Simulation summary

| formula | space group | system | functional | remark | result |
|---|---|---|---|---|---|
| Cd2Mn3O8 | C2/m | (110) surface, 10.0 Å film | HISS | not the ground state | theoretical band gap 3.4 eV |
| Ta₃B₂ | P4/mbm, No. 127 | - | SCAN | - | density of states within about 0.4 eV of the Fermi level 0.271 states/eV per atom |
| PtPd₆Au₂(100) surface | C2/m, No. 12 | 16.7 Å thick film | HSE06 hybrid DFT | doubtful: it includes the strain energy of another functional's geometry | surface energy 1.4 J/m² |
| Bi₂Te₂O₇ | C2/m, No. 12 | - | r2SCAN meta-GGA | - | mean electron mass 0.70 electron masses |
| WAl₃ | Pmm2, No. 25 | neutral vacant tungsten site (VW), 32-atom supercell | HISS | - | density of states within about 0.4 eV of the Fermi level 0.187 states/eV per atom |
| Ag₂SnSiTe₄ | Fmm2, No. 42 | gold atom occupying a tin lattice site (AuSn), site fraction 1/4 | MS0 | doubtful: it includes the strain energy of another functional's geometry | substitution energy 0.1 eV |
| As2Te3 | - | Cl substituting for Te (3-fold site) in a sheet, 8.33% Cl | r2SCAN meta-GGA | doubtful: the moment doesn't fit the electron count, so bands are partly filled on this k-mesh | theoretical widest gap near the Fermi level 0.551 eV; theoretical gap between filled and empty levels 0.000 eV |
| WSSe | Pnma, No. 62 | - | r2SCAN meta-GGA | - | hole mass (harmonic mean over directions) 0.755 m_e |